Simulation summary

r2SCAN gives the (010) surface of Cu2GeSe3 in Cc (remark: on (010), next to Ge and Se) an Ea(H₂(g) dissociative adsorption, r2SCAN) of 0.943 eV, a H₂ dissociated-state energy with the fragments next to each other (r2SCAN meta-GGA) of -0.07 eV and a transition-state (TS) energy for H₂ splitting at the r2SCAN level of 0.94 eV.

the study of a molecule's splitting in DFT (r2SCAN, on a path from the gas that only a learned potential relaxed) gives the (110) surface of La6In2O in Fm-3m (remark: on (110)) an Ea(H₂(g) dissociative adsorption, r2SCAN) of 0 eV.

r2SCAN gives the (100) Hg₃MgS₄ surface in P-43m (remark: on (100), next to Hg and S) an Ea(H₂(g) dissociative adsorption, r2SCAN) of 1.277 eV, a H₂ dissociated-state energy with the fragments next to each other (r2SCAN meta-GGA) of 0.11 eV and a transition-state (TS) energy for H₂ splitting at the r2SCAN level of 1.28 eV.

r2SCAN gives the (110) surface of MgSb2O4 in P42/mbc (remark: on (110), next to O and Sb) an Ea(H₂(g) dissociative adsorption, r2SCAN) of 1.589 eV and a transition-state (TS) energy for H₂ splitting at the r2SCAN level of 1.59 eV.

r2SCAN gives the (110) surface of PrIr2Zn4 in P42/mnm (remark: on (110), nearest to Ir) an Ea(H₂(g) dissociative adsorption, r2SCAN) of 0.074 eV.

the study of a molecule's splitting in DFT (r2SCAN, on a path from the gas that only a learned potential relaxed) predicts that the (001) NbZrB₂ surface in Amm2 (remark: on the Nb side of (001)) has an Ea(H₂(g) dissociative adsorption, r2SCAN) of 0 eV.

r2SCAN predicts that the (0001) Bi₂S surface in P-3m1 (remark: on the S side of (0001), next to Bi and S) has an Ea(H₂(g) dissociative adsorption, r2SCAN) of 1.172 eV, a transition-state (TS) energy for H₂ splitting at the r2SCAN level of 1.17 eV and a H₂ dissociated-state energy with the fragments next to each other (r2SCAN meta-GGA) of 0.98 eV.

r2SCAN gives the (001) ZnCdMg₃₀O₃₂ surface in P4/mmm (remark: on the Mg6CdZnO8 side of (001), nearest to Cd and O) an Ea(H₂(g) dissociative adsorption, r2SCAN) of 0.715 eV, a H₂ dissociated-state energy with the fragments next to each other (r2SCAN meta-GGA) of 0.29 eV and a transition-state (TS) energy for H₂ splitting at the r2SCAN level of 0.72 eV.

r2SCAN gives the (100) surface of La2Ti2O7 in Cmc21 (remark: on (100), next to La and O) an Ea(H₂(g) dissociative adsorption, r2SCAN) of 0.326 eV, a dissociation barrier of adsorbed H₂ (r2SCAN) of 0.44 eV, a transition-state (TS) energy for H₂ splitting at the r2SCAN level of 0.33 eV and a H₂ dissociated-state energy with the fragments next to each other (r2SCAN meta-GGA) of 0.28 eV.

r2SCAN predicts that the (100) GeSi₇ surface in P-43m (remark: on (100), nearest to Si) has an Ea(H₂(g) dissociative adsorption, r2SCAN) of 0.061 eV and a transition-state (TS) energy for H₂ splitting at the r2SCAN level of 0.06 eV.

the study of a molecule's splitting in DFT (r2SCAN, on a path from the gas that only a learned potential relaxed) gives the (112) Pd₆FeMn surface in P4/mmm (remark: on (112)) an Ea(H₂(g) dissociative adsorption, r2SCAN) of 0 eV.

r2SCAN predicts that the (100) IrBa₆O₂ surface in C2/c (remark: on (100), nearest to Ba) has an Ea(H₂(g) dissociative adsorption, r2SCAN) of 0.064 eV and a transition-state (TS) energy for H₂ splitting at the r2SCAN level of 0.06 eV.

r2SCAN gives the (101) CuPdH surface in P4/nmm (remark: on (101), nearest to Pd) an Ea(H₂(g) dissociative adsorption, r2SCAN) of 0.211 eV, a dissociation barrier of adsorbed H₂ (r2SCAN) of 0.32 eV, a transition-state (TS) energy for H₂ splitting at the r2SCAN level of 0.17 eV and a H₂ dissociated-state energy with the fragments next to each other (r2SCAN meta-GGA) of -0.22 eV.

r2SCAN gives the (110) surface of Mg3Ni2Ga in Fd-3m (remark: on the Mg2Ni2Ga side of (110)) an Ea(H₂(g) dissociative adsorption, r2SCAN) of 0 eV.

r2SCAN predicts that the (112) D022 titanium trialuminide surface (remark: on (112), with the saddle 0.30 eV below the gas) has an Ea(H₂(g) dissociative adsorption, r2SCAN) of 0 eV.

r2SCAN gives the (010) Sn₂ZnAs₃ surface in Cc (remark: on (010), next to As and Sn) an Ea(H₂(g) dissociative adsorption, r2SCAN) of 0.87 eV, a dissociation barrier of adsorbed H₂ (r2SCAN) of 0.92 eV, a transition-state (TS) energy for H₂ splitting at the r2SCAN level of 0.87 eV and a H₂ dissociated-state energy with the fragments next to each other (r2SCAN meta-GGA) of 0.63 eV.